According to GGA-PBEsol, Ni4BC in P-6m2 (1 + 1 superlattice) has a density of electronic states g(E) within roughly 0.4 eV on either side of the Fermi level of 0.514 states/eV per atom.
At the GGA-PBEsol level, Ba₂HFI₂ in P2₁/m (2/2 superlattice) shows a hole conductivity effective mass (directional harmonic mean) of 1.257 mₑ.